- RbFeCl4 in Pnma: HSE06 maximum absolute local magnetic moment on Fe (atomic-sphere integration) 3.93 μ_B, maximum absolute local magnetic moment on Cl (atomic-sphere integration) 0.14 μ_B
- K₂CoF₄ in C2/m: HSE06 maximum absolute local magnetic moment on Co (atomic-sphere integration) 2.64 μ_B
- Li₅Co₃O₈ in P1: HSE06 maximum absolute local magnetic moment on Co (atomic-sphere integration) 0.95 μ_B
- Cs4UGe8O20 in P21/c: HSE06 maximum absolute local magnetic moment on U (atomic-sphere integration) 1.66 μ_B
- Sc2HI3 in C2/m: HSE06 maximum absolute local magnetic moment on Sc (atomic-sphere integration) 0.27 μ_B
- ordered NiI₀.₅Br₁.₅ in P3̄m1: HSE06 maximum absolute local magnetic moment on Ni (atomic-sphere integration) 1.64 μ_B, maximum absolute local magnetic moment on I (atomic-sphere integration) 0.15 μ_B, maximum absolute local magnetic moment on Br (atomic-sphere integration) 0.14 μ_B
- Am₂Ti₃O₈ in C2/m: HSE06 maximum absolute local magnetic moment on Am (atomic-sphere integration) 5.85 μ_B, maximum absolute local magnetic moment on Ti (atomic-sphere integration) 0.20 μ_B
- CuHgPtO₄ in Imma: HSE06 maximum absolute local magnetic moment on Cu (atomic-sphere integration) 0.73 μ_B, maximum absolute local magnetic moment on O (atomic-sphere integration) 0.12 μ_B
- Ni₂CoSe₄ in Cm: HSE06 maximum absolute local magnetic moment on Ni (atomic-sphere integration) 1.29 μ_B, maximum absolute local magnetic moment on Co (atomic-sphere integration) 0.13 μ_B
- LiCoP₂O₇ in P1: HSE06 maximum absolute local magnetic moment on Co (atomic-sphere integration) 3.17 μ_B, maximum absolute local magnetic moment on O (atomic-sphere integration) 0.12 μ_B
- VP₂O₇ in P1̄: HSE06 maximum absolute local magnetic moment on V (atomic-sphere integration) 0.79 μ_B
- bandylite (Cu[B(OH)₄]Cl): HSE06 maximum absolute local magnetic moment on Cu (atomic-sphere integration) 0.80 μ_B
- C₃H₄Cl₂CuN₂S in P2₁/c: HSE06 maximum absolute local magnetic moment on Cu (atomic-sphere integration) 0.69 μ_B
- Ac₂CuOsO₈ in P1̄: HSE06 maximum absolute local magnetic moment on Cu (atomic-sphere integration) 0.62 μ_B
- RaLa2Cr2O7 in I4/mmm: HSE06 maximum absolute local magnetic moment on Cr (atomic-sphere integration) 2.42 μ_B
- Cs₃BaMn₂Br₉ in P3̄m1: HSE06 maximum absolute local magnetic moment on Mn (atomic-sphere integration) 4.53 μ_B
- RbLiRuO₄ in P6₃: HSE06 maximum absolute local magnetic moment on Ru (atomic-sphere integration) 0.83 μ_B, maximum absolute local magnetic moment on O (atomic-sphere integration) 0.19 μ_B
- Ba3Hf2MoO9 in C2/m: HSE06 maximum absolute local magnetic moment on Mo (atomic-sphere integration) 1.06 μ_B
- RbHgMnBr₅ in C2/c: HSE06 maximum absolute local magnetic moment on Mn (atomic-sphere integration) 4.42 μ_B
- TlCaFe₂Br₈ in P1: HSE06 maximum absolute local magnetic moment on Fe (atomic-sphere integration) 3.92 μ_B, maximum absolute local magnetic moment on Br (atomic-sphere integration) 0.17 μ_B
- rutile MnF₂: HSE06 maximum absolute local magnetic moment on Mn (atomic-sphere integration) 4.27 μ_B; vs lab value: ordered moment 5 μB (rutile, for Mn)
- K₂UBr₄Cl₂ in C2/m: HSE06 maximum absolute local magnetic moment on U (atomic-sphere integration) 1.88 μ_B
- ZnFeSnF₆ in C2: HSE06 maximum absolute local magnetic moment on Fe (atomic-sphere integration) 3.43 μ_B
- MnOF in Imma: HSE06 maximum absolute local magnetic moment on Mn (atomic-sphere integration) 3.29 μ_B